First-principles data

DD-RSH-CAM gives a Ru atom occupying a Zn lattice site (Ru_{Zn}) in MgZnSe2 (P-4m2, no. 115) (chemically ordered alloy) a nearest-neighbor Ru-Se distance (charge state +2) of 2.35 Å, a displacement of Ru from the lattice site in charge state +2 of 0.01 Å, a nearest-neighbor Ru-Se distance (charge state +1) of 2.52 Å, a displacement of Ru from the lattice site in charge state +1 of 0.01 Å, a nearest-neighbor Ru-Se distance (charge state 0) of 2.56 Å and a displacement of Ru from the lattice site in charge state 0 of 0.00 Å.